Calculated properties

| formula | symmetry | system | method | remark | result |
|---|---|---|---|---|---|
| CdZn$_2$STe$_2$ | P3m1 | (11-20)-oriented surface, 4.2-Å-thick slab | hybrid DFT (HSE06) | - | calculated E$_g$ 3.14 eV |
| MnPt$_3$Sb$_8$ | R-3 | - | MACE-MPA-0 (machine-learned potential) | not the ground state | lowest ω$_{opt}$(Γ) (< 0 if imaginary) 57.92 1/cm |
| MnNiSe$_3$S | Cm | - | hybrid DFT (HSE06) | doubtful | maximum atom-resolved spin moment 3.480 μ_B |
| LaB$_2$C | R-3m | - | PET-OMat-S (machine-learned potential) | - | E$_f$ -0.48 eV per atom |
| SnPtO4 | I41md | Fe substituting for Pt, 25% Fe | PBEsol+SOC | doubtful: the moment doesn't fit the electron count, so bands are partly filled on this k-mesh | calculated E$_{LUMO}$ − E$_{HOMO}$ 0.000 eV |
| Pt$_2$Si | I4/mmm | rhodium dopant on a platinum site (Rh$_{Pt}$), substituted fraction x = 1/16 | hybrid DFT (HSE06) | doubtful: the cell's symmetry or starting geometry may have kept it from a lower structure | DOS within ~0.4 eV of E$_F$ 0.342 states/eV per atom |
| Si$_2$CGe | C2/m | - | DFT-PBEsol | - | DOS within ~0.2 eV of E$_F$ 0.119 states/eV per atom |
| FeSbTe | P2$_1$/c | (001)-oriented surface, 17.6-Å-thick slab | DFT-PBEsol | - | mean nearest-neighbour distance 2.472 Å; film thickness t from the outermost nuclear positions 15.73 Å; separation of the closest pair of atoms 2.389 Å |
| Hf$_3$S$_3$Se$_2$Te | R3 | sheet, 2 ML | r²SCAN+rVV10 | - | EA 4.93 eV |
| Si$_{35}$C$_{33}$O$_2$ | P3 | well-separated dopants | OFR2 | doubtful: it includes the strain energy of another functional's geometry | binding energy E$_b$ of the defect pair (negative for attraction) 0.602 eV |
| Sc$_4$ZrCu | P4/mmm | platinum dopant on a copper site (Pt$_{Cu}$), substituted fraction x = 1/4 | WC | - | DOS within ~0.4 eV of E$_F$ 1.373 states/eV per atom |
| Mg$_2$Cd$_3$SSe$_4$ | R3m | - | DFT-PBEsol | - | atomic volume 26.6 Å3/atom |